First-principles data

| Compound | Space group | Case | Functional | Remark | Result |
|---|---|---|---|---|---|
| amorphous Ga-Zn-O with Ga:Zn = 1:1 | - | O atom (bonded to 2 Ga and 1 Zn at 1.89 to 1.95 Å), defect-free, melt-quenched sample 2 | LAK on r2SCAN geometries | such values missed their lab check; a learned potential made the glass | quadrupole coupling C_Q of ¹⁷O 3.47 MHz |
| tetragonal HfO4Si | I4_1/amd | nearest-neighbor V_Hf–F_O pair, Cs-symmetric defect, net charge -3 | RPBE at r2SCAN's lattice | - | bond length F-Si (at the defect) 1.627 Å |
| gaseous RhCl3 | - | 10 Pa in N2 carrier gas at 100 Pa | unimolecular rate theory on ωB97M(2)//PBE0-D3(BJ) | the same calculation in ωB97M-V missed its lab check on main-group rates; the vapour is mostly oligomers, which may decompose faster; faster routes may be missing; the fastest channel needs a change of spin, so may be far slower; a ground state's spin is unsure | log10 of an upper bound on the total one-step unimolecular decomposition rate by way of monomers in s⁻¹ (100 °C) -24.4; log10 of an upper bound on the total one-step unimolecular decomposition rate by way of monomers in s⁻¹ (200 °C) -15.4; log10 of an upper bound on the total one-step unimolecular decomposition rate by way of monomers in s⁻¹ (300 °C) -9.7; log10 of an upper bound on the total one-step unimolecular decomposition rate by way of monomers in s⁻¹ (400 °C) -5.7; temperature at which an upper bound on the total one-step unimolecular decomposition rate by way of monomers reaches 0.01 s⁻¹ 545 °C |
| wurtzite AlN | P63mc | O on N's site, charge 0, spin 1/2, about Cs symmetry, nucleus: Al with 4 N at 1.87 to 1.91 Å, 3.11 Å from the atom with the most spin, mean of 2 alike | PBEsol on HSE06 geometries | this charge is never the stable one; the isotropic part lacks core polarization | isotropic ²⁷Al hyperfine coupling a 34.0 MHz; axial ²⁷Al hyperfine coupling b (A∥ = a + 2b) 1.03 MHz |
| amorphous In-Ga-Zn-O (In:Ga:Zn = 4:2:3) | - | O atom (bonded to 3 In and 1 Zn; 3.32 Å from the defect) at an O vacancy (charge +2; the missing O was bonded to 3 In; nearest metals In at 2.3 Å, In at 2.4 Å, In at 2.7 Å, Ga at 3.0 Å and Zn at 3.1 Å) | HSE06 on r2SCAN geometries | such values missed their lab check; a learned potential made the glass; includes a lasting rearrangement of the glass | quadrupole coupling C_Q of ¹⁷O -4.56 MHz |
| interstitial O in amorphous Ga-Zn-O with an Ga/Zn atomic ratio of 5/1 | - | charge 0, as a peroxide ion, with O bonded to Ga at 1.90 Å, Ga at 2.23 Å, Zn at 2.36 Å, and O bonded to Ga at 1.96 Å, Ga at 2.08 Å | r²SCAN | a learned potential made the glass | O-O bond length 1.469 Å; highest harmonic wavenumber of the defect's atoms, with the host held 924 cm-1; mean Bader charge of that O -0.70 e |
| a 2-atom W cluster on β-Si3N4(10-10) with 4.5 NH2 and 4.5 NH per nm² | - | lowest form found, unreacted with the surface | rev-vdW-DF2 | the same calculation in r2SCAN+rVV10 missed its lab check; may include a change of the surface itself; rests on an intact structure that is metastable against reacting with the surface | binding energy per atom against isolated adatoms (positive if bound) 2.54 eV; energy to detach one atom as an isolated adatom 5.08 eV |
| Be-doped rock-salt MgO (2 Be replacing Mg in 16 formula units) | - | one quasi-random supercell, (111)-oriented film, -1% epitaxial strain, P1 symmetry | PBEsol | not checked against measurements | lowest zone-center optical phonon (32-atom cell, no LO-TO splitting) 200 cm-1; highest zone-center optical phonon (32-atom cell, no LO-TO splitting) 829 cm-1 |
| MoSSe-on-WSe2 heterobilayer in AbA CaC registry (S-Mo-Se with S at the interface) | - | stacking written from the bottom layer up, anion sites capitalized, lattice mismatch fully accommodated by strain | LDA | not checked against measurements | valence band maximum relative to the vacuum above -4.692 eV; conduction band minimum relative to the vacuum above -3.943 eV |
| wet-etch step in which aqueous HF2⁻ breaks the Al-O bond of the Al2O3 cluster model Al(OH)F(H2O)-OAl(OH)2(H2O) | - | 1 M etchant, 3 more waters treated explicitly, bond from the metal to the incoming group forms first | LC-ωPBE-D3(BJ)/SMD//B3LYP-D4 | this method missed its lab check; the change with temperature is unreliable; the metal has fewer neighbors than in many solids, so may react far more easily than its film; the metal may hold too few waters; ωB97M-V's barriers on metals are below measured ones; forms with a further bridge, which can be much lower, were left out | log10 of the Eyring rate per bond in s⁻¹ (80 °C, 1 mol/L of etchant) 6.6 |
| gas-phase dissociative electron attachment e⁻ + TaEtCl2 → TaEtCl⁻ + Cl | - | - | r2SCAN-D4//ωB97X-D3(BJ) | not checked against measurements; a ground state's spin is unsure | thermochemical threshold energy at 0 K 4.33 eV |
| InGaZnO4 (amorphous, low density, 5.53 g/cm³) | - | O atom (neighbours Ga at 1.83 Å (which has 5 O), In at 2.11 Å (6 O), In at 2.13 Å (5 O)), melt-quench model no. 2, without defects, 1 eV smearing, energy calibration from the experimental ZnO peak position | LAK with a full core hole on r2SCAN geometries | such values missed their lab check; a learned potential made the glass | onset of the O K-edge absorption (where the cross-section reaches 0.25 Mb) 531.75 eV; centroid of the O K-edge absorption (over 528 to 548 eV) 538.54 eV; peak energy of the O K-edge absorption (1st of 4 peaks) 533.8 eV; peak energy of the O K-edge absorption (2nd of 4 peaks) 537.2 eV; peak energy of the O K-edge absorption (3rd of 4 peaks) 539.7 eV; peak energy of the O K-edge absorption (4th of 4 peaks) 544.9 eV |
| amorphous In-Ga-Zn-O (In:Ga:Zn = 3:2:1) | - | O atom (bonded to 3 In and 1 Zn; 3.94 Å from the defect) at an O vacancy holding one H (charge +1; as H on metal; the missing O was bonded to 2 In and 2 Ga; nearest metals Ga at 2.1 Å, In at 2.2 Å, In at 2.2 Å, Ga at 2.4 Å and In at 3.5 Å) | LAK on r2SCAN geometries | such values missed their lab check; a learned potential made the glass | quadrupole coupling C_Q of ¹⁷O 1.17 MHz |
| SiO2/4H-SiC stack with (0001) and (000-1) interfaces (model 4) | - | C atom (bonded to 3 C at 1.51 to 1.53 Å; 0.5 Å from the defect's centre; 3.4 Å into the 4H-SiC from the interface at the C face (000-1) of 4H-SiC) at a Si vacancy (charge +2; 3.9 Å into the 4H-SiC from the interface at the C face (000-1) of 4H-SiC) in a stack | HSE06 | one small model of the interface; atoms move off their sites | intrinsic-atomic-orbital (IAO) charge of C (ground state) 0.19 e |
| amorphous Ga-Zn-O with Ga:Zn = 1:2 | - | O atom (of a hydroxyl; neighbours Ga at 1.92 Å (which has 4 O), Zn at 2.08 Å (4 O), Zn at 2.22 Å (5 O); H at 0.970 Å; 0.97 Å from the defect) at interstitial H (charge +1; as a hydroxyl; nearest metals Ga at 2.4 Å, Zn at 2.5 Å, Zn at 2.6 Å, Ga at 2.8 Å and Zn at 3.1 Å) | r²SCAN | such values missed their lab check; a learned potential made the glass | quadrupole coupling C_Q of ¹⁷O -6.08 MHz; field-gradient asymmetry η 0.43 |
| otherwise H-covered Ge(001)-2×1 | - | band of the antisymmetric Ge-H stretch of GeH3 bonded to Ge (2 modes per cell) at the reacting site before the step GeH3* → GeH* + H2(g) (at the two atoms of one dimer (Ge-GeH3 and Ge-H)), 2.6 nm² cell | r2SCAN+rVV10 | not checked against measurements; this method's intensities are noisy on Si and Ge, and weak ones by twofold or more | infrared intensity (per cell, field normal to the surface) 4.4 km/mol |
| cluster of 2 iridium atoms on a (0001)-oriented 4H-SiC substrate passivated with one H per uppermost Si atom | - | most stable structure found, including reactions with the surface | r2SCAN+rVV10 | this method missed its lab check; it reacts with the surface, and a lower structure may well be missing | binding energy per atom against isolated adatoms (positive if bound) 0.55 eV; energy per atom relative to the bulk metal 2.29 eV; binding energy per atom against free atoms (positive if bound) 5.29 eV |
| the reaction Mo(PF2)(PF3)* → Mo(PF2)* + PF3* on Mo(110) | - | - | optB88-vdW//rev-vdW-DF2 | this method puts whole depositions too far uphill | reaction energy (each species adsorbed separately) 0.39 eV |
| cubic Ag | Fm-3m | vacancy-mediated jump of one Ni solute atom into an adjacent vacant Ag site, jump vector (0, 0.5, 0.5) in fractional coordinates, jump length 2.9 Å | RPBE + a wind-force scattering model | the same calculation in r2SCAN missed its lab check; not relaxed in its magnetic state | electron-wind coefficient K, the wind's effective charge times the resistivity (negative if pushed along the electron flow) (current along the jump) -201 μΩ cm |
| amorphous MoO3 with 4.1 OH/nm² (model of the native oxide on Mo) | - | reaction O-H* + HfCp2Cl2 → O-Hf(C5H5)Cl2* + CpH (HfCp2Cl2 = dichlorobis(cyclopentadienyl)hafnium), 1.46 nm² slab cell, gas phase at 10 Pa | transition-state theory on HSE06-D3(BJ)//r2SCAN+rVV10 | r2SCAN+rVV10 missed its lab check on sticking probabilities; an upper limit; from a constrained structure, not a true saddle; includes a surface proton's move; one patch of a glass that a learned potential made; with estimated vibrations | log10 of the net rate per site in s⁻¹, ignoring competing reactions (150 °C) -8.1; log10 of the net rate per site in s⁻¹, ignoring competing reactions (250 °C) -6.8; log10 of the net rate per site in s⁻¹, ignoring competing reactions (350 °C) -6.0; log10 of the net rate per site in s⁻¹, ignoring competing reactions (450 °C) -5.3 |
| Ta_W in free-standing monolayer 2H-WTe2 | - | - | HSE06 | such sites, shapes and spins missed their lab check | net spin moment (charge -1) 0.0 μB; distance from the Ta atom to its nearest neighbour, Te (charge -1) 2.76 Å; Bader charge of the Ta atom (charge -1) 1.31 e |
| SnF4 in its bulk form | I4/mmm | etch reaction SnF4(s) + 3 CH3SH(g) → SnF(SCH3)3(g) + 3 HF(g) | RPBE//r2SCAN+rVV10 | only r2SCAN+rVV10 has a lab check's verdict | overall reaction energy per atom removed -0.14 eV |
| P21/c monoclinic phase of Hf0.5Zr0.5O2 with Sc dopants at 6.25% of cation sites and charge-neutralizing O vacancies at 1.56% of sites | - | on a (111) polar-phase template at -1% epitaxial strain, in its own energetically favored orientation, one Hf15Zr15Sc2O63 quasirandom configuration | r2SCAN+rVV10 | the monoclinic phase is strongly distorted | density 7.682 g/cm³; effective polar phonon frequency 304 cm-1 |
| P_Al at the Σ3 (111)[1-10] STGB in CsCl-type IrAl | - | area per solute atom of 0.62 nm² | PBEsol | not checked against measurements; the fracture surfaces are metastable | Rice-Wang change in the work of separation per solute atom (negative if embrittling) (solute at its most stable site on either fracture surface) -1.71 eV |
| anatase TiO2 with 1 In for Ti and 1 interstitial Li in 8 formula units | - | lowest arrangement found, stress-free, space group Cm, the ideal anatase cell's axes a ≤ b | r2SCAN+rVV10 | not checked against measurements; the cell is polar, so this may be a frozen ferroelectric's response; includes local shifts around the defects | ionic polarization from formal charges 4.7 μC/cm² |
| CrB-type GeY | - | r2SCAN-optimized geometry with lattice parameters c < a < b | PBEsol | - | ballistic conductance per area (across the (111) plane) 0.502 ×10¹⁵ S/m² |
| brookite-type TiO2 in which tin replaces 4 of the titanium atoms in 8 formula units | - | a single unstressed quasi-random cell | LDA | the same calculation in r2SCAN+rVV10 missed its lab check; these methods wrongly put other TiO2 phases below rutile; the brookite cell's phonons weren't tested | energy relative to the rutile phase 65.3 meV per formula unit |
| Ni2Si | Pnma | - | PBEsol + Boltzmann transport | the same calculation in r2SCAN missed its lab check | phonon-limited resistivity at 295 K (along a) 17.4 μΩ cm; phonon-limited resistivity at 295 K (along b) 15.7 μΩ cm; phonon-limited resistivity at 295 K (along c) 19.1 μΩ cm; phonon-limited resistivity at 295 K (averaged over directions) 17.3 μΩ cm |
| Cl replacing Al at the coincidence heterointerface of RuAl(110) and the Ta-terminated (0001) face of WC-prototype TaN | - | solute coverage 1 atom per 1.51 nm², 6:10 coincidence cell, 24.7° rotation, TaN strained 1.6% and -0.5% | r²SCAN | this method missed its lab check; an idealized interface, with no sites tried inside the TaN; its electronic state is unsure; the host has moments that may be an artifact; may not be fully relaxed; the conductor would break within itself first | Rice-Wang change in the work of separation per solute atom (negative if embrittling) (solute on the RuAl fracture surface) -2.16 eV; change in the work of separation per area (solute on the RuAl fracture surface) -0.23 J/m² |
| scandium and vanadium co-doped ZrO2, monoclinic P21/c polymorph, 3.12% and 3.12% of cation sites respectively | - | no applied stress, one SQS realization with cell contents Zr30ScVO64 | PBEsol | not checked against measurements | mean optical permittivity 5.42 |
| cyclo[CCH(O)CHCHCHCH]* → cyclo[CCCH(O)CHCHCH]* + H* on Ru(10-11) | - | - | harmonic transition-state theory on rev-vdW-DF2 | this method missed its lab check on barriers | log10 of the forward rate constant in s⁻¹ (200 °C) 9.2; log10 of the forward rate constant in s⁻¹ (300 °C) 9.9; log10 of the forward rate constant in s⁻¹ (400 °C) 10.4; log10 of the backward rate constant in s⁻¹ (300 °C, per site at unit coverages) 8.5 |
| gas-phase dissociation HfCl2(NMe2)⁺ → HfCl(NMe2) + Cl⁺ | - | - | ωB97M-V//ωB97X-D3(BJ) | not checked against measurements; the spin-orbit correction may lower a closed shell slightly too much | dissociation energy at 0 K 11.35 eV |